At the DFT-r2SCAN level, AsCaFe₂N [Cmcm, #63] shows an elastic shear modulus of 70.5 GPa, an elastic modulus of 173 GPa, a Poisson coefficient of 0.23, a mass per unit volume of 5.56 g/cm^3, a bulk modulus of 106 GPa and a universal elastic anisotropy index of 0.14.

At the DFT-r2SCAN level, O₆RuSrTe [P312, #149] shows an elastic shear modulus of 45.4 GPa, an elastic modulus of 119 GPa, a Poisson coefficient of 0.31, a mass per unit volume of 5.37 g/cm^3, a bulk modulus of 91.4 GPa and a universal elastic anisotropy index of 1.1.